Calculated properties

Task: estimate the PBEsol ΔSCF on r²SCAN+rVV10 geometries result for an O atom (bonded to C) of intact adsorbed CO on TiN(111) with NH adsorbed at 100% of the lattice positions that the next N atoms would occupy (coverage 1.08 per nm²) (remark: its lab check passed, but had no case like this; an idealized termination; a bond of the surface opens; the hole is probably overscreened in this small cell).
Answer: O 1s BE (vs. EF, one-point calibration to experiment) 533.65 eV

Task: estimate the HSE06 ΔSCF on r²SCAN geometries result for the (B_Be–F_O) defect complex in wurtzite beryllium monoxide in P6_3mc (charge 0, atom: F with 3 Be at 1.66 to 1.72 Å, part of the defect) (remark: such values missed their lab check, which had only other elements).
Answer: F 1s core-level binding energy shift relative to substitutional F on the O site in charge state +1 -1.07 eV

Task: estimate the DFT (r2SCAN) result for an O atom (bonded to 1 In and 2 Ga; 3.99 Å from the defect) at interstitial H (charge -1; as a hydroxyl; nearest metals Ga at 2.6 Å, Ga at 2.7 Å, Ga at 2.8 Å, Ga at 2.9 Å and Ga at 3.0 Å) in amorphous indium gallium oxide with an atomic In:Ga ratio of 1:5 (remark: such values missed their lab check; a learned potential made the glass; metals trap two of the electrons, and in HSE06 such forms are almost never as stable as charge +1; includes a lasting rearrangement of the glass).
Answer: ¹⁷O C_Q 5.10 MHz and EFG tensor asymmetry 0.54

Q: What does ωB97M-V//ωB97X-D3(BJ) give for the ligand-exchange pathway from TaBr5 + BCl3 to TaBr4Cl + BBrCl2 in the gas phase?
A: The Eckart κ(T) for the highest transition state at T = 100 °C is 1, the Eckart κ(T) for the highest transition state at T = 200 °C is 1, the Eckart κ(T) for the highest transition state at T = 300 °C is 1 and the Eckart κ(T) for the highest transition state at T = 400 °C is 1.

Task: estimate the r²SCAN ΔSCF on r²SCAN+rVV10 geometries result for a C atom (bonded to 2 F, and to O and Hf of the surface) of intact adsorbed CF2 on amorphous HfO2 with 6.7 OH per nm² (coverage 0.84 per nm²) (remark: not checked against measurements; one small patch, and a learned potential made the glass; partly dissociated, with a bond stretched by over 18%; at best metastable, as a reacted form is lower; a bond of the surface opens).
Answer: C 1s BE shift from C with 2 bonded F neighbors in CF2 vapor -5.21 eV, initial-state contribution to the carbon 1s chemical shift from carbon with 2 bonded fluorine neighbours in CF2 vapour -1.97 eV and C 1s final-state shift (screening part only) vs. C bonded to 2 F in CF2(g) -3.24 eV

Task: estimate the rev-vdW-DF2//r²SCAN+rVV10 result for the etch step (*O)SiF3 + HF(g) + NH3(g) → *OH + NH3(g) + SiF4(g) (HF breaking the last Si-O back bond, with NH3 as the proton's relay) on α-cristobalite SiO2(101) surface with 4.9 single silanols/nm² (1.63 nm² cell) (remark: r2SCAN+rVV10 missed its lab check on barriers; a barrierless path may exist; a higher saddle may lie on the way; a lower path may exist; the saddle covers only a later part of the step; the saddle covers only part of the step).
Answer: reverse barrier height (from an intermediate state) 0.41 eV

Task: estimate the r²SCAN + harmonic transition-state theory result for an O vacancy near the interface of amorphous La2O3 on amorphous SiO2 (1.2 Å into the amorphous SiO2 from interface 1, total charge 0, reaction: Si-Si + H2 → Si-H + H-Si) (remark: one path at one site in one model; may include a change elsewhere in the stack; only H's modes are counted; no tunnelling; not checked against measurements).
Answer: H/D KIE for the forward step at 125 °C 1.8, H/D KIE for the forward step at 400 °C 1.9, reverse H/D kinetic isotope effect at 125 °C 2.7 and reverse H/D kinetic isotope effect at 400 °C 1.9

Q: What does rev-vdW-DF2 give for the band of the N-H stretch of weakly hydrogen-bonded NH bonded to two Si (3 modes per cell) at the reacting site before the step N-H* + HfBr4 → N-HfBr3* + HBr on (0001)-oriented β-Si3N4 with 6.0 NH2 and 6.0 NH surface species per nm² (1.5 nm² cell) (remark: such values missed their lab check in r2SCAN+rVV10)?
A: The intensity-weighted centroid of the harmonic frequencies is 3260 cm-1.

Q: What does r²SCAN ΔSCF on r²SCAN+rVV10 geometries give for a Ge atom (in GeH; bonded to H, and to 3 Pt of the surface) of reacted GeH4 (split into GeH (on Pt) and 3 × H (on Pt)) on bare Pt(111) surface (coverage 0.94 per nm²) (remark: not checked against measurements; a 3p hole stands in for the 3d one; other products may be lower)?
A: The Ge 3d5/2 BE shift from Ge with 4 bonded H neighbors in GeH4 vapor (WF of the adsorbate-free surface added) is -1.66 eV, the initial-state Ge 3d5/2 binding energy shift (vs. Ge bound to 4 H in gaseous GeH4, work function of the adsorbate-free surface added) is 2.11 eV and the final-state (FS) term of the Ge 3d5/2 CLS (ref. Ge bound to 4 H in GeH4 gas, adsorbate-free surface WF added) is -3.77 eV.

Q: What does binary-encounter-Bethe (BEB) theory on G0W0 levels//ωB97X-D3(BJ) give for gaseous Mo(vtms)(CO)4 (name: tetracarbonyl(vinyltrimethylsilane)molybdenum) (remark: not checked against measurements; a structure keeps a stray imaginary mode)?
A: The total ionization cross section at an incident electron energy of 50 eV is 34.3 Å², the total ionization cross section at an incident electron energy of 70 eV is 36.6 Å², the total ionization cross section at an incident electron energy of 100 eV is 35.9 Å², the total ionization cross section at an incident electron energy of 200 eV is 28.9 Å², the total ionization cross section at an incident electron energy of 500 eV is 17.2 Å² and the total ionization cross section at an incident electron energy of 1000 eV is 10.5 Å².

Q: What does optB88-vdW//rev-vdW-DF2 give for the reaction Ni(Me-amd)2* → Ni(CH3NC(CH3)NCH2)(Me-amd)* + H* on Ni(111) (Me-amd: N,N'-dimethylacetamidinate) (remark: the same calculation in rev-vdW-DF2 missed its lab check)?
A: The activation energy (Ea) relative to the adsorbed reactant state is 0.70 eV and the energy of the activated complex relative to the reactant in the gas phase is -2.67 eV.

Q: What does RPBE//rev-vdW-DF2 give for the reaction SiClI* → SiCl* + I* on Si/Ti-terminated Ti5Si3(0001) (remark: the program warned about an electronic state; further bonds break past the saddle)?
A: The activation energy (Ea) relative to the adsorbed reactant state is 1.06 eV.

Task: estimate the DFT (r2SCAN) result for Al2O3/GaN(0001) interface with a nearby nitrogen vacancy (4.1 Å into the GaN from interface 1, the Ga face, (0001), of GaN against Al2O3) (remark: one site in one model; shallow levels aren't counted).
Answer: preferred charge state in the p-type limit (Fermi level at the GaN VBM) 1 e and q (EF at GaN CBM) 0.00 e

Task: estimate the HSE06 on r²SCAN geometries result for an O atom (bonded to 2 In and 1 Ga; 1.52 Å from the defect) at an O vacancy holding two H (charge +2; as one H on metal and a hydroxyl; the missing O was bonded to 1 In and 2 Ga; nearest metals Ga at 1.8 Å, Ga at 2.0 Å, In at 2.6 Å, In at 3.3 Å and In at 3.3 Å) in amorphous In-Ga oxide (In:Ga = 2:1) (remark: such values missed their lab check; a learned potential made the glass; includes a lasting rearrangement of the glass; the sign means little, as η is near 1).
Answer: ¹⁷O C_Q 4.21 MHz

Task: estimate the r²SCAN+rVV10 on rev-vdW-DF2 geometries result for an ordered monolayer of the carboxylic acid C19H38O2 (R-COOH → RCOO* + ½ H2, R = octadecyl) on clean copper (110) surface (4.46 molecules per nm², 2 per cell) (remark: not checked against measurements; a thicker slab binds a little more weakly).
Answer: monolayer formation energy per molecule from the uncoated substrate and the vapor (negative values favorable) -2.90 eV

Task: estimate the r²SCAN+rVV10 result for the etch step *InCl2 + Cl2(g) → *InCl2-Cl + Cl (on 1 As) (Cl2 splitting its Cl-Cl bond; once the site has reacted with 2 Cl2) on bare (110) facet of InAs (1.57 nm² cell) (remark: not checked against measurements).
Answer: pre-reaction adsorption energy, negative for a bound state -0.64 eV and reaction energy ΔE for the same dissociation step (most stable product found relative to the isolated reactants, possibly bonded differently than in the equation) -2.61 eV